Computed values

At the AM05 level, CdHgTe2 in P-4m2 shows a mixing enthalpy with respect to F-43m HgTe and F-43m CdTe of 4.763 meV/atom.